DFT results

BaPd4P2 (space group Cmmm) / r²SCAN (remark: metallic, and in good metals electrons carry most of the heat) / Pugh's ratio B/G 3.56 / speed of sound (longitudinal) 3.79 km s⁻¹ / shear wave velocity 1.71 km s⁻¹ / mean sound speed 1.93 km s⁻¹ / Debye temperature (ΘD) 215 K / κL,min 0.56 W m⁻¹ K⁻¹